Simulation summary

Compound, Case, Theory, Remark, Quadrupole coupling C_Q of ¹¹⁵In [MHz]
"a-InGaZnO4 (low density, 5.53 g/cc)", "In atom (bonded to 6 O at 2.10 to 2.38 Å), pristine, quenched model 1", HSE06 on r2SCAN geometries, "such values missed their lab check, which had only other elements; a learned potential made the glass", -170